Calculated properties

[DFT-r2SCAN] Y2TiCoSi2 (space group P-4m2, #115): mean atomic volume = 19 Å³/atom
[PET-MAD-S 1.6 (machine-learned potential)] Rh4CuAl3 (space group R-3m, #166), +1% uniaxial strain parallel to [1-100]: mean atomic volume = 13 Å³/atom
[SevenNet-0 (machine-learned potential)] Fe2MnPdNi4 (space group P4/mmm, #123): mean atomic volume = 12 Å³/atom
[DFT-PBEsol] YRu2NiGa4 (space group R-3m, #166): mean atomic volume = 16 Å³/atom